{"compound": "ditungsten carbide", "space_group": "P-31m, trigonal", "system": "germanium-on-tungsten substitution (Ge_W)", "method": "RPBE on r²SCAN geometries", "remark": "not checked against measurements", "heat of solution of germanium (references: bulk Ge and bulk W) [eV]": 2.89}
{"compound": "NbN", "space_group": "P-6m2", "system": "F trapped at a vacancy of N, F next to 6 Nb and 8 N, including the vacancy's formation, F taken from F2 gas, removed N referred to the pure element", "method": "r²SCAN+rVV10 on rescaled r²SCAN geometries", "remark": "not checked against measurements", "heat of solution without zero-point correction [eV]": 1.29, "energy of solution corrected for zero-point vibrations using r2SCAN frequencies [eV]": 1.32}
{"compound": "Ta5N6 (tantalum nitride)", "space_group": "P63/mcm, hexagonal", "system": "zirconium in an interstitial position (Zr_i)", "method": "optB86b-vdW on r²SCAN geometries", "remark": "not checked against measurements; it pushes an atom of Ta off its site", "Zr defect formation energy (reference: elemental bulk Zr) [eV]": -0.30}
{"compound": "single interstitial Rh atom in a-Ga2O3", "system": "q = 0, average of the lowest-energy sites of the cells", "method": "r²SCAN+rVV10 on r²SCAN geometries", "remark": "not checked against measurements; a learned potential made the glass; charge or spin leaves the guest in some cells", "solution energy with respect to elemental bulk Rh [eV]": 1.73, "E_sol (ref. free Rh atom) [eV]": -4.06}